At the r2SCAN level, ScIrIn5 (No. 123) shows an In 5p PDOS per atom integrated over occupied states of 2.1 and a mean energy of the filled indium 5p states measured from the Fermi level of -3.71 eV.
According to r²SCAN+rVV10, SrCaCo (No. 12) has a heat of formation of 0.16 eV atom⁻¹.
At the r²SCAN+rVV10 level, Tl2CdBr2F2 (No. 139) shows a valence-band hole effective mass within the ab plane of 0.56 m_e and a m_h* along c of 9.0 m_e.
At the r2SCAN level, V2ReRu (P4/mmm) shows a volume of 13.6 Å3/atom.
According to r2SCAN, Ca3La2Si4 (No. 14) has a heat of formation of -0.72 eV atom⁻¹.
At the r²SCAN+rVV10 level, Lu2CI2 (No. 164) shows a volume of 25.2 Å3/atom.
According to r2SCAN, cubic TiP2O7 (No. 205) has an electric field gradient V_zz at Ti of 0.006 ×10²¹ V/m², a η_Q(Ti) of 0.00, an unsigned quadrupole coupling constant (QCC) of Ti of 0.037 MHz, a highest nuclear quadrupole resonance frequency of titanium of 0.008 MHz, an electric field gradient V_zz at P of 5.30 ×10²¹ V/m² and a η_Q(P) of 0.00.
At the r2SCAN level, BaIr2PdGa4 (No. 166) shows a R at λ = 450 nm of 46 %, a R at λ = 550 nm of 53 %, a R at λ = 633 nm of 56 % and a R at λ = 650 nm of 57 %.